Calculated properties

Ag4SnSiS2Te4 (Cm, no. 8); r2SCAN+D3(BJ) (remark: doubtful: it includes the strain energy of another functional's geometry); excess enthalpy over a mechanical mixture of Cmc21 Ag2SnSTe2 and Cmc21 Ag2SiSTe2 -4.567 meV atom⁻¹